[r2SCAN+rVV10] PuNaTeSe (R3m, no. 160): heat of formation = -1.56 eV/atom
[r²SCAN] IrRu5W2 (Amm2, no. 38): interband contribution to ε_2 at 0.5 eV = 129, interband contribution to ε_2 at 0.75 eV = 53, interband contribution to ε_2 at 1 eV = 38, interband contribution to ε_2 at 1.25 eV = 37, interband contribution to ε_2 at 1.5 eV = 39, interband contribution to ε_2 at 2 eV = 40
[r2SCAN+U] NiScGaO4 (Imma): highest spin moment in any atom-centred sphere = 1.69 μ_B, E(best non-AM order) − E(best AM order) = -11 meV per magnetic atom
[r2SCAN+rVV10] Ba2SbTeSe5 (Cmc2_1, no. 36): g(E_F) = 0.11 per eV per atom
[r2SCAN+rVV10] AgB2AsO6 (C2/c, no. 15): n(Ag 4d) per atom summed over filled states = 9.9, centroid of the occupied Ag 4d PDOS (E_VBM = 0) = -1.96 eV, n(B 2p) per atom summed over filled states = 1.1, centroid of the occupied B 2p PDOS (E_VBM = 0) = -6.86 eV, n(As 4s) per atom summed over filled states = 0.6, centroid of the occupied As 4s PDOS (E_VBM = 0) = -9.86 eV
[r²SCAN] Ba2Pt4ZnSb3 (P-4m2): mean imaginary dielectric constant ε₂ due to interband transitions at wavelengths of 800 to 2500 nm = 20
[r²SCAN] LaZrTaN3 (P21/m): mean Bader charge on lanthanum atoms = 1.63 e, mean Bader charge on zirconium atoms = 2.03 e, mean Bader charge on tantalum atoms = 1.76 e, mean Bader charge on nitrogen atoms = -1.81 e
[r2SCAN+rVV10] TeF6 (Pnma): average volume per atom = 13.7 Å³/atom
[r²SCAN] Nb2BP (P6_3/mmc, no. 194): average Bader volume of Nb = 12.7 Å³, average Bader volume of B = 12.6 Å³, average Bader volume of P = 18.6 Å³
[r2SCAN+U] VMg30CuO32 (Pmmm, no. 47): m_e*[001] = 6.0 m_e
[r²SCAN] Al3GaPt4Sr2 (P-4m2, no. 115): optical absorption per unit volume of a small spherical particle in water between 400 and 700 nm = 29 μm²/μm³, optical absorption per unit volume of a small spherical particle in water between 700 and 1350 nm = 4.8 μm²/μm³
[r²SCAN] PdYCa2Sr (P4/mmm, no. 123): distance between the nearest yttrium and palladium atoms = 2.74 angstrom, distance between the nearest calcium and palladium atoms = 2.89 angstrom, distance between the nearest strontium and calcium atoms = 3.99 angstrom